Simulation summary

linzhiite (iron disilicide), substitutional Ga on the Si site, 1 out of 16
functional: HSE06 hybrid DFT
N(E) within ~0.4 eV of EF: 0.073 states/eV per atom

ScZrTi2P2 [I4mm], As substituting for P (next to 4 Sc, 4 Ti and 1 Zr), 1 in 10
functional: HSE06 hybrid DFT
N(E) within ~0.4 eV of EF: 0.519 states/eV per atom

HfTi2S6 [C2/m]
functional: r2SCAN0
E_onset (α = 10 μm⁻¹): 2.452 eV
reflectivity at 589 nm: 31.99 %
refractive index at 589 nm: 3.603
optical constant k at λ = 589 nm: 0.045
refractive index at 193 nm: 1.898
optical constant k at λ = 193 nm: 1.893

LaNi₄Zn₂ [I4/mmm], neutral La vacancy, 28-atom simulation cell, with respect to the elemental phases
functional: BEEF-vdW
remark: doubtful: it includes the strain energy of another functional's geometry
ΔEf: 3.06 eV

Sr2CaWN4 [Pmn21], neutral Sr-on-Ca antisite, 32-atom cell
functional: HSE06 hybrid DFT
average nearest-neighbor outward relaxation at the defect site: 0.111 Å
maximum change in position of a host atom: 0.149 Å

TiCu₂Al [P6₃/mmc], neutral Ti antisite on the Al site, calculated in a cell of 32 atoms
functional: HSE03
N(E) within ~0.4 eV of EF: 0.432 states/eV per atom

YPt₂Al [P6₃/mmc], (101̄0)-oriented surface, 3.7-Å-thick slab
functional: MVS
N(E) within ~0.2 eV of EF: 0.563 states/eV per atom

Ti2Ni9Sb [P4/mmm], neutral B interstitial, 48-atom cell
functional: HSE06 hybrid DFT
N(E) within ~0.4 eV of EF: 0.325 states/eV per atom

ZrWSi [Fmmm]
functional: r2SCAN meta-GGA
V/N: 17.3 Å^3/atom

BaAg₂In₂ [P4/nmm], (1 0 0)-oriented surface, 7.2-Å-thick slab
functional: r2SCAN meta-GGA
mean NN distance: 2.930 Å
minimum interatomic distance: 2.680 Å

Hf2Mn3Fe [R-3m], neutral Mn-on-Fe antisite, 24-atom cell
functional: HSE12
remark: doubtful: the average over energy may be far from the value at the Fermi level itself, and can even change the other way
N(E) within ~0.4 eV of EF: 0.262 states/eV per atom

Mg₆Bi₂N [Fm3̄m], (1 1 1)-oriented surface, 15.6-Å-thick slab
functional: r2SCAN meta-GGA
vacuum work function: 3.41 eV

NbMo2Se4Te2, Bi substituting for Mo (next to 6 Se) in a sheet, 1 in 6
functional: r2SCAN meta-GGA
vacuum work function: 5.36 eV

SrAgAlGa5 [P4mm]
functional: DFT (PBEsol)
N(E) within ~0.4 eV of EF: 0.286 states/eV per atom
Γ-point frequency of the computational cell's topmost phonon branch: 310.5 cm-1

Cd₅ZnSe₃Te₃ [P3m1], substitutional P on the Te site (site 2 of 3), 1 out of 9
functional: DFT-LDA
calculated electronic gap between occupied and empty levels: 0.000 eV

Au₅Ag₆Ga, film with its surfaces parallel to the (001) planes, approximately 12 Å in thickness, {110}-oriented in the parent tetragonal frame, indium in place of the outermost silver
functional: WC
remark: doubtful
N(E) within ~0.2 eV of EF: 0.351 states/eV per atom